According to DFT-r2SCAN, NiSi₂Tc (space group P2₁, monoclinic) has a shear modulus μ of 90 GPa and an E-modulus of 237 GPa.

According to r2SCAN+rVV10, RhVS3 (space group P21/m) has a calculated density of 4.91 g/cc and a cohesion energy of 4.93 eV atom⁻¹.